We ran MACE-MPA-0 (machine-learned potential) on orthorhombic TiWSi$_{2}$ in Pmc2$_{1}$ (+2% strain applied along the [001] axis) (remark: doubtful: it relaxed to a cell whose proportions differ from the given one's by over 8%) and found that its volume is 14 Å³/atom.